{"compound": "monazite-type CaSO4", "space_group": "P21/c", "method": "r2SCAN meta-GGA", "elastic constant C46 [GPa]": -8.0}
{"compound": "InGeS3", "space_group": "C2/m, No. 12", "method": "r2SCAN+rVV10", "elastic constant C11 [GPa]": 59.1, "elastic constant C12 [GPa]": 25.4, "elastic constant C13 [GPa]": 22.0, "elastic constant C22 [GPa]": 119, "elastic constant C23 [GPa]": 17.9, "elastic constant C33 [GPa]": 32.5}
{"compound": "YCu2ZnGa", "space_group": "Imm2, No. 44", "method": "r2SCAN meta-GGA", "elastic constant C44 [GPa]": 42.8, "elastic constant C55 [GPa]": 39.5, "elastic constant C66 [GPa]": 33.4}
{"compound": "Sc5BSe4", "space_group": "I4/m", "method": "r2SCAN meta-GGA", "elastic constant C16 [GPa]": 6.0}